DFT results

Calculations on W3VCN [Imm2] (+3% biaxial strain parallel to (010), zero out-of-plane strain) with r²SCAN-L yield an electronic DOS in a window of about ±0.2 eV centered on the Fermi energy of 0.436 states/eV per atom.
With MS0, we obtain for Ta8In [I4/mmm] (in the unit cell of Ta8Al) an electronic DOS in a window of about ±0.2 eV centered on the Fermi energy of 0.911 states/eV per atom.
Calculations on Mg2PtSi [P63/mmc] (on the lattice of Mg2PtAl) with r²SCAN+D3(BJ)-ATM yield an electronic DOS in a window of about ±0.2 eV centered on the Fermi energy of 0.223 states/eV per atom.
With optB88-vdW, we obtain for Ti3Cu4Ge2 [P-62m] an electronic DOS in a window of about ±0.2 eV centered on the Fermi energy of 0.535 states/eV per atom.
Calculations on NbW3 [P4/mmm] with r2SCAN yield an electronic DOS in a window of about ±0.2 eV centered on the Fermi energy of 0.361 states/eV per atom and a ⟨vF⟩ of 8.056 10⁵ m/s.
With LDA, we obtain for TiSnS2Se2 [Pm] (pressure: 2 GPa) an electronic DOS in a window of about ±0.2 eV centered on the Fermi energy of 0.285 states/eV per atom.
Calculations on Ti4RhAu [P4/mmm] with r2SCAN yield an electronic DOS in a window of about ±0.2 eV centered on the Fermi energy of 0.521 states/eV per atom, a directionally averaged bare plasma frequency of 3.342 eV, a free-carrier plasma energy in the ab plane of 3.657 eV, an unscreened plasma frequency along c of 2.601 eV, a direction-averaged ρλ of 17.61 10⁻¹⁶ Ω m² and an in-plane ρλ product of 14.55 10⁻¹⁶ Ω m².
With r²SCAN+SOC, we obtain for Ti2Si [I4/mcm] an electronic DOS in a window of about ±0.2 eV centered on the Fermi energy of 0.443 states/eV per atom.